MACE-MPA-0 (machine-learned potential) predicts that ZnCuRh4O8 (F-43m) has a lowest optical phonon at the zone centre (negative if imaginary) of 113.1 cm⁻¹.
DFT-PBEsol predicts that ReMoO6 (P4mm) has a lowest optical phonon at the zone centre (negative if imaginary) of 53.25 cm⁻¹.
DFT-PBEsol gives Rb4PtPdC4 (P-3m1) (-3% biaxial strain in the (0001) plane) a lowest optical phonon at the zone centre (negative if imaginary) of 41.39 cm⁻¹.
MACE-MPA-0 (machine-learned potential) gives Ta4AlTe4Se4 (F-43m) a lowest optical phonon at the zone centre (negative if imaginary) of 53.82 cm⁻¹.
rigid-ion Morse (force field) gives CrFe3O6 (R3) a lowest optical phonon at the zone centre (negative if imaginary) of 218.0 cm⁻¹.
PET-OMAD-S (machine-learned potential) gives gamma-CuTi-type ZrAg a lowest optical phonon at the zone centre (negative if imaginary) of 127.2 cm⁻¹.
DFT-PBE predicts that Ge2ZrTiO6 (P4mm) has a lowest optical phonon at the zone centre (negative if imaginary) of -181.5 cm⁻¹, a mean electronic relative permittivity of 5.718, a long-wavelength refractive index (mean over directions) of 2.391 and a birefringence (extraordinary less ordinary index) of -0.069.
PBE+D3(BJ) gives In2SeS (P-3m1) a lowest optical phonon at the zone centre (negative if imaginary) of 20.62 cm⁻¹.
GFN1-xTB (tight binding) gives In2Ga2N3As (Pmm2) a lowest optical phonon at the zone centre (negative if imaginary) of 44.86 cm⁻¹.
PET-OMat-S (machine-learned potential) predicts that Co2RhAl (Immm) has a lowest optical phonon at the zone centre (negative if imaginary) of 69.17 cm⁻¹.
PET-MAD-S 1.6 (machine-learned potential) predicts that Ga2AsSb (P3m1) (at the lattice parameters of In2AsSb) has a lowest optical phonon at the zone centre (negative if imaginary) of 62.29 cm⁻¹.
DFT (LDA) predicts that cubic potassium hexachlorotellurate has a lowest optical phonon at the zone centre (negative if imaginary) of -55.36 cm⁻¹.